Computed values

[r2SCAN+rVV10] CH3/Si(111) at 1 ML coverage (one CH3 on every topmost Si), etch step (*Si)3Si(CH3) + H2O(g) + H2O(g) → (*Si)2Si(CH3)(OH) + *SiH + H2O(g) (H2O breaking the Si-Si back bond, with a second H2O as the proton's relay), 1.15 nm² cell (remark: this method missed its lab check on barriers; a higher saddle may lie on the way; the saddle covers only a later part of the step; the saddle covers only part of the step): reverse barrier (from the adsorbed products) = 2.56 eV
[LAK on r2SCAN geometries] amorphous phase of In-Ga-Zn-O with 10:1:1 cation stoichiometry, O atom (bonded to 3 In; 2.84 Å from the defect) at an O vacancy holding two H (charge 0; as two H on metals; the missing O was bonded to 3 In and 1 Zn; nearest metals In at 2.1 Å, In at 2.2 Å, Zn at 2.3 Å, In at 3.1 Å and In at 3.2 Å) (remark: such values missed their lab check; a learned potential made the glass): quadrupole coupling C_Q of ¹⁷O = 4.34 MHz
[transition-state theory on r2SCAN+rVV10] amorphous Al2O3 with 7.2 OH per nm², reaction O-H* + SiMe(NMe2)3 → O-SiMe(NMe2)2* + HNMe2 (SiMe(NMe2)3 = tris(dimethylamino)(methyl)silane), 1.11 nm² cell, gas at 10 Pa (remark: this method missed its lab check on sticking probabilities; a higher saddle may lie on the way; one patch of a glass that a learned potential made; the slab has a lower form): Arrhenius activation energy of the reaction from the adsorbed state (250 °C) = 0.67 eV, log10 of the prefactor of the reaction from the adsorbed state in s⁻¹ (250 °C) = 11.7, log10 of the rate constant of the reaction from the adsorbed state in s⁻¹ (250 °C) = 5.3, log10 of the reaction probability per collision (250 °C) = -7.1
[LDA] NdGaO3 perovskite, stress-free, space group Pnma, pseudocubic axes a ≤ b ≤ c, single domain at 0 K and fixed strain: lowest principal static permittivity = 18.9, middle principal static permittivity = 19.8, highest principal static permittivity = 20.3
[a mean-field microkinetic model on rev-vdW-DF2 (worse than guessing on published processes)] thermal ALD of WSi2 on Si-terminated tetragonal WSi2(112) from W((CH3)3CN)2(N(CH3)2)2, then SiH4, then H2, doses: 10 Pa for 2 s then 100 Pa for 10 s then 100 Pa for 10 s, with 5 s purges (remark: this model missed its lab check; growth from the precursor alone may be false; the model has no sink for the precursor's carbon, so any that stays limits growth; saturation is unsure, as dense layers rebuild the surface; no growth of WSi2, with solid Si3N4 favoured; that may be false, as this functional puts deposition too far uphill): net Si growth per cycle (100 °C) = 0.00 atoms/nm², net W growth per cycle (100 °C) = 0.00 atoms/nm², net Si growth per cycle (400 °C) = 0.042 atoms/nm², net W growth per cycle (400 °C) = 0.021 atoms/nm²
[PBEsol] Ag (Fm-3m), Co on Ag's site (remark: this method missed its lab check): relaxation volume = -5.4 Å³, slope of the formation energy with tensile biaxial strain in the (111) plane = 45 meV/%, slope of the formation energy with tensile strain under uniaxial stress along [100] = 6 meV/%
[PBEsol on HSE06 geometries] alpha-quartz SiO2 (P3221), P on Si's site next to a vacancy of Si, charge 0, spin 1/2, about C1 symmetry, nucleus: Si with 4 O at 1.60 to 1.61 Å, 4.16 Å from the atom with the most spin (remark: the isotropic part lacks core polarization): isotropic ²⁹Si hyperfine coupling a = -1.11 MHz, axial ²⁹Si hyperfine coupling b (A∥ = a + 2b) = -0.27 MHz
[r2SCAN] Cl at the Σ5 (310)[001] symmetric tilt grain boundary in fcc Cu, substituting on the most open Cu site, one solute atom per 0.81 nm² (remark: this method missed its lab check): segregation energy from a substitutional site in bulk Cu (negative if bound) = -1.03 eV
[G0W0 from r2SCAN + r2SCAN relaxation energies] bixbyite diindium trioxide (Ia-3), beryllium dopant on an indium site, on the 24d site with 6 O neighbours at a mean 2.19 Å (remark: the host's gap may be too narrow; the carriers probably lie mostly on the host's atoms; not converged with the cell's size; not checked against measurements): transition level above valence band (+2/+1) = 0.51 eV
[PBEsol] a 2-atom Ir cluster on bare tetragonal W2N(001), of the β-Mo2N type, lowest form found, including any reaction with the surface (remark: it reacts with the surface, and a lower structure may well be missing; the surface is metastable, as it has a lower form): shortest Ir-Ir distance within the cluster = 2.61 Å, shortest distance to a surface W atom = 2.48 Å, net Bader charge on the cluster = -1.90 e, net Hirshfeld spin moment on the cluster = 0.0 μB, adhesion energy against the free cluster frozen in this shape (positive if bound) = 12.75 eV
[ωB97M-V without VV10//ωB97X-D3(BJ)] gaseous Ir(hfac)(CO)2, name: dicarbonyl(hexafluoroacetylacetonato)iridium (remark: not checked against measurements): mean static electronic polarizability = 21.0 Å³
[r2SCAN molecular dynamics] Si0.5Ge0.5(100)-(2×1), with one Cl on each dimer atom, one impact of a neutral 25 eV Ar atom, incident along the normal, on a line that passes 1.58 Å from Cl 1.9 Å above the top and 1.82 Å from Si 2.5 Å below the top, slab at 0 K (remark: not checked against measurements; one trajectory, not a mean): number of the slab's bonds left broken = 0.00
[PBEsol + Landauer transport] Rh(111) (A1)/NiAl(110) (CsCl prototype) heterojunction, listed from the bottom up, matched at 13:7 surface cells, strained by up to 0.8%, close-packed rows parallel (remark: the same calculation in r2SCAN missed its lab check on sharp joins of pure metals; an idealized interface): specific resistance = 0.646 fΩ m², mean electron reflection probability (incident from the lower Rh) = 66.5 %, mean electron reflection probability (incident from the upper NiAl) = 28.8 %, Landauer conductance per area = 0.7371 ×10¹⁵ S/m²
[RPBE ΔSCF on r2SCAN+rVV10 geometries] clean NiSi(010) (Pnma setting, b the shortest axis), surface Ni atom (bonded to H and 4 Si, and to Al of the adsorbate; 0.1 Å above the adsorbate-free surface's top heavy atom) beside reacted AlH3(NMe3) (split into C3H11AlN (on Ni and Si) and H (on Si)), coverage 0.89 per nm² (remark: its lab check passed, but had no case like this; the thin slab distorts; the surface is metastable, as it has a lower form; other products may be lower): core-level Ni 2p3/2 binding-energy shift (relative to the substrate's own line) = -0.16 eV
[PBEsol on r2SCAN geometries] carborundum (F-43m), Ga replacing Si at the coherent twin interface with (111) twin plane, a rotation twin, charge -1 (remark: not checked against measurements): segregation energy (on the site nearest the fault plane, negative if bound, from the side of the polar fault on which the guest's energy is lower) = -0.016 eV
[B2GP-PLYP-D3(BJ)//ωB97X-D3(BJ)] gas-phase ion-pair formation e⁻ + GeH2(iPr) → GeH(iPr)⁺ + H⁻ + e⁻ (remark: not checked against measurements): thermochemical threshold energy at 0 K = 9.74 eV
[ωB97M-V with measured sublimation enthalpies and rev-vdW-DF2's formation energy of the solid] reaction Ru(EtCp)2(g) + 1/2 [AlCl3]2(g) + 13/2 H2(g) → RuAl(s) + 7 C2H4(g) + 3 HCl(g) (remark: this method missed its lab check): reaction enthalpy at 298 K = 4.96 eV
[rev-vdW-DF2] single Ta-for-W substitution in the uppermost atomic plane of W(100) (remark: a whole plane shifted sideways, so it may depend on the slab's size): height of Ta above the clean surface's top atoms = 0.11 Å, displacement of Ta from the lattice site = 0.47 Å, distance from Ta to the nearest W = 2.60 Å, Bader charge of Ta = 0.47 e, largest displacement of a host atom = 0.51 Å
[r2SCAN+rVV10] one Ti atom on a free-standing h-BN sheet, one layer thick, with a 21.8° grain boundary built from 5-7 dislocation cores with N-N bonds, at the transition state for passing through (remark: a lower path may be missing; the highest hop lies on one face, not in the crossing): height above the sheet's mid-plane = 2.17 Å, Bader charge of Ti = 0.39 e, Hirshfeld moment of Ti = 3.25 μB, net spin moment = 4 μB, shortest Ti-N distance = 2.41 Å, shortest Ti-B distance = 2.41 Å
[transition-state theory on ωB97M-V//PBE0-D3(BJ)] gas-phase reaction TiCp(NMe2)3 + H2O → Ti(NMe2)3(OH) + CpH (remark: not checked against measurements; the barrier from the reactants' complex may be much higher): log10 of the rate per molecule in s⁻¹ under 100 Pa of the co-reactant (200 °C) = -7.9, log10 of the rate per molecule in s⁻¹ under 100 Pa of the co-reactant (300 °C) = -6.1, log10 of the rate per molecule in s⁻¹ under 100 Pa of the co-reactant (400 °C) = -4.8
[PBEsol] tetragonal La:ZrO2 (space group P42/nmc) with 6.25% La on the cation sublattice, 1.56% compensating vacancies on the O sublattice and sequential dopant filling of adjacent cation layers perpendicular to the polar phase's c axis, stress-free, Zr30La2O63 cell (remark: the same calculation in r2SCAN+rVV10 missed its lab check): energy relative to the polar Pca21 phase = -3.8 meV per formula unit
[r2SCAN+rVV10] hydrogenated amorphous silicon nitride (a-SiN:H, 20 at.% H, Si44N62H26 supercell), reaction Si-H + H2 → Si-H + H2 of one molecule with one Si-H bond, at one 1.48 Å bond picked for a low transition state, with the attacked Si bonded to 1 H and 3 N, and the leaving H to 1 Si, at the transition state (remark: the glass is a bond-switching model; other bonds change too): Bader charge of the attacked Si = 3.03 e, Bader charge of the leaving H = -0.33 e, Bader charge of the molecule's attacking H = -0.57 e, Bader charge of the transferred H = 0.15 e
[r2SCAN+rVV10//rev-vdW-DF2] OH(ads) on Mo(111), 1.2 nm² cell: mean formation energy per adsorbate (0.8 per nm², against H2O(g) and H2(g)) = -1.41 eV, mean formation energy per adsorbate (3.3 per nm², against H2O(g) and H2(g)) = -1.54 eV, mean formation energy per adsorbate (5.8 per nm², against H2O(g) and H2(g)) = -1.53 eV, mean formation energy per adsorbate (7.5 per nm², against H2O(g) and H2(g)) = -1.53 eV, mean formation energy per adsorbate (9.2 per nm², against H2O(g) and H2(g)) = -1.45 eV, mean formation energy per adsorbate (11.6 per nm², against H2O(g) and H2(g)) = -1.31 eV
[rev-vdW-DF2] the reaction CH2CH2OH* → CH2CHOH* + H* on Co(0001) (remark: not checked against measurements): reaction energy (each species adsorbed separately) = -0.39 eV
[HSE06 (relaxed in HSE06)] hydrogen interstitial defect in a-In-Ga-O, In/Ga = 2/1, 180-atom sample no. 4, Fermi level at the conduction band minimum, against ½H2 (remark: a learned potential made the glass; not checked against measurements; includes a lasting rearrangement of the glass): formation energy at the most stable site (charge -1, as a hydroxyl beside two trapped electrons) = 0.17 eV
[LDA] O-deficient, N-doped monoclinic ZrO2 (P21/c), 3.12% of anion sites holding N and 1.56% of O sites empty for charge neutrality, stress-free, Zr32O61N2 cell (remark: not checked against measurements): mean optical permittivity = 5.38
[LDA] Pb-doped Pbcn HfO2 (3.12 cat.% Pb) with compensating O vacancies on 1.56% of O sites, stress-free, one quasi-random Hf31PbO63 cell (remark: not checked against measurements): shortest edge of the pseudocubic cell = 4.896 Å, middle edge of the pseudocubic cell = 5.149 Å, longest edge of the pseudocubic cell = 5.628 Å
[r2SCAN + Kubo-Greenwood on PBEsol geometries] ditantalum silicide (I4/mcm), silicon atoms randomly occupying tantalum lattice sites, 6.2 per 100 lattice sites, or 9% of the Ta sites, atoms at rest, averaged over directions (remark: not checked against measurements; spin-orbit coupling, which is left out, would probably raise it): residual resistivity = 119 μΩ cm, residual resistivity per defect concentration = 19 μΩ cm per % of sites
[PBEsol on r2SCAN geometries] copper dialuminide (I4/mcm), platinum dopant on a copper site (remark: not checked against measurements): solution energy (against bulk Pt and bulk Cu) = -1.67 eV
[HSE06 on r2SCAN geometries] low-density a-InGaZnO4 (ρ = 5.24 g/cm³), O atom (bonded to 1 In, 1 Ga and 2 Zn at 1.92 to 2.25 Å), defect-free, quenched sample 2 (remark: such values missed their lab check; a learned potential made the glass): quadrupole coupling C_Q of ¹⁷O = 1.74 MHz
[r2SCAN on r2SCAN+rVV10 geometries] bare C54-TiSi2(001), reacted PH3 (split into PH2 (on Si and Ti) and H (on Si and Ti)), coverage 0.64 per nm² (remark: the thin slab distorts; the surface is metastable, as it has a lower form; other products may be lower): work function with the adsorbate = 3.73 eV
[DD-r2SCAN] zinc-blende boron nitride, chromium dopant on a boron site, in its lowest form at each charge (remark: not checked against measurements): transition level above valence band (+1/0) = 3.11 eV, pressure coefficient of the transition level's height above the valence band (+1/0) = 7 meV/GPa, pressure coefficient of the transition level's depth below the conduction band (+1/0) = -3 meV/GPa